Y4PbCaO8 [#216] | GGA-PBEsol | formation energy: -3.15 eV/atom
SnBa3O5 [#215] | GGA-PBEsol | formation energy: -2.39 eV/atom
Al3Se4 [#166] | r2SCAN+D3(BJ) | density: 4.500 g/cm³ | mean distance to the nearest neighbour: 2.508 Å | lattice constant a: 3.704 Å | lattice constant c: 36.98 Å | mean distance from the Al site to its 6 nearest neighbours: 2.625 Å
Mo2CdCaO8 [#82], lattice fixed to that of SrCaMo2O8 | r2SCAN50 | calculated smallest direct gap: 7.430 eV | median energy of the optical transitions: 12.22 eV